Compound & Space group & Functional & Remark & Bulk modulus B [GPa] & experiment \\
\hline
SrCuGa3 & I4mm & MACE-MPA-0 (machine-learned potential) & - & 51 & - \\
AlP & Cmc2$_1$, orthorhombic & r²SCAN & - & 91 & AlP (F-43m): bulk modulus 95 GPa \\
ScAsO$_4$ & Pbcn, orthorhombic & PBEsol & - & 156 & - \\
HfAu6Ga & P4/mmm & PBEsol & - & 150 & - \\
HfZr2NbN4 & Pmm2 & PET-OMat-S (machine-learned potential) & - & 251 & - \\
MgTiAuLi & F$\bar{4}$3m, cubic & PBEsol & - & 93 & - \\
MgLu$_3$O & Pm$\bar{3}$m, cubic & r²SCAN & - & 80 & - \\
Mg$_2$ZnN$_2$ & C2/m, monoclinic & PBEsol & - & 93 & - \\
Hf$_3$Ru$_2$Ni & P4/mmm, tetragonal & HSE06 & - & 191 & - \\
PtZn$_3$ & P$\bar{6}$m2, hexagonal & optB88-vdW & - & 102 & - \\
Ba$_2$Pb$_2$P$_2$O & I4/mmm, tetragonal & GAM & - & 41 & - \\
Nb$_4$AuSiC$_2$ & P$\bar{6}$m2, hexagonal & PBEsol & - & 216 & - \\
Li$_2$HfI$_6$ & R$\bar{3}$, rhombohedral & PET-OMat-S+D3(BJ) (machine-learned potential) & - & 16 & - \\
Cd$_5$SSe$_2$Te$_2$ & R3m, rhombohedral & PBEsol & - & 48 & - \\
ReNiB2 & Amm2 & MACE-MPA-0 (machine-learned potential) & doubtful: it relaxed to a cell whose proportions differ from the given one's by over 8% & 260 & - \\
KCaClBr$_2$ & Cmcm, orthorhombic & PBEsol & - & 22 & - \\
Al$_4$NP$_3$ & Amm2, orthorhombic & PBEsol & - & 98 & - \\
SrBiS$_2$Cl & C2/m, monoclinic & PBEsol & - & 29 & - \\
AgCuZnSiTe3Se & P1 & PET-OMat-S (machine-learned potential) & - & 47 & - \\
AuCuIn$_4$ & I422, tetragonal & PET-OMat-S (machine-learned potential) & - & 61 & - \\
PdIn$_2$F$_6$ & Fm$\bar{3}$m, cubic & PBEsol & - & 21 & - \\
B$_2$NP & P$\bar{4}$m2, tetragonal & PET-OMat-S (machine-learned potential) & - & 225 & - \\
HfNb2C2N & P3m1 & PET-OMat-S (machine-learned potential) & - & 258 & - \\
CuAlSn$_2$O$_6$ & R3, rhombohedral & PBEsol & - & 169 & - \\